First-principles data

Compound  Space group  System  Functional  Result
Al2 Fe2 Ni1 Te3  P-3m1  double counting: fixed, bands: r2scan, kelvin: 600, wavelength: 5000  r2SCAN+DMFT at 600 K with no U on the anions and a fixed double counting, paramagnetic, from the conductivity under 0.5 eV  plasma energy from the DMFT conductivity integrated up to 0.5 eV 2.38 eV
Au1 Cd2 In1 Te4  I-42m  -  DFT-HSE06  calculated smallest valence-to-conduction band separation at the same k-point 0.76 eV